Simulation summary

With PBEsol with spin–orbit coupling, we obtain for HfI3 (P6_3/mcm) a plasma energy ħω_p of 2.3 eV, a root-mean-square Fermi velocity of 0.38 ×10⁶ m/s, a N(E_F) for both spins of 0.53 per eV per atom, an EPC constant λ of 0.44, an electron–phonon transport coupling constant λ_tr of 0.70 and a λ_tr-weighted median phonon energy of 6.9 meV.
With r2SCAN, we obtain for NdAl3(BO3)4 (C2/c) (at 300 K) a lattice thermal conductivity along the a axis within a single 100 nm grain of 6.1 W/m-K, a phonon thermal conductivity in the b direction inside one 100 nm grain of 7.0 W/m-K and a κ_L along c in a single 100 nm grain of 4.1 W/m-K.
With r2SCAN, we obtain for InZr3F15 (R-3c) (at 300 K) a median phonon MFP for thermal transport of 5.1 nm, a median phonon group velocity (heat-carrying modes) of 2.4 km/s and a median τ of heat-carrying phonons of 2.0 ps.
With r2SCAN with spin–orbit coupling, we obtain for p-type conduction in monazite-type CaSO4 (remark: The holes are so heavy that they may hop rather than move in bands, which the calculation assumes) an absolute Seebeck coefficient S(T = 300 K) at doping level N = 1e+18 cm⁻³ of 751 μV/K, an absolute Seebeck coefficient S(T = 300 K) at doping level N = 1e+19 cm⁻³ of 553 μV/K, an absolute Seebeck coefficient S(T = 300 K) at doping level N = 1e+20 cm⁻³ of 355 μV/K and an absolute Seebeck coefficient S(T = 300 K) at doping level N = 1e+21 cm⁻³ of 165 μV/K.
Calculations on p-type conduction in V4Bi6SrO20 (P-1) with HSE06 with spin–orbit coupling yield an absolute Seebeck coefficient S(T = 900 K) at doping level N = 1e+18 cm⁻³ of 737 μV/K, an absolute Seebeck coefficient S(T = 900 K) at doping level N = 1e+19 cm⁻³ of 538 μV/K, an absolute Seebeck coefficient S(T = 900 K) at doping level N = 1e+20 cm⁻³ of 339 μV/K and an absolute Seebeck coefficient S(T = 900 K) at doping level N = 1e+21 cm⁻³ of 134 μV/K.
With r2SCAN+U, we obtain for MoCr2SiO6 (P1) (remark: without LO-TO splitting) a maximum zone-center phonon frequency (no LO-TO splitting) of 763 cm-1.
Calculations on Cr2GaScO6 (R3) with r2SCAN+U yield a Sc root mean square displacement (1D RMSD) at 298 K of 0.061 Å, a Ga root mean square displacement (1D RMSD) at 298 K of 0.059 Å, a Cr root mean square displacement (1D RMSD) at 298 K of 0.053 Å and an O root mean square displacement (1D RMSD) at 298 K of 0.066 Å.
Calculations on V8Au (I4/mmm) with r2SCAN yield a calculated band gap in the presence of spin-orbit coupling of 0.00 eV.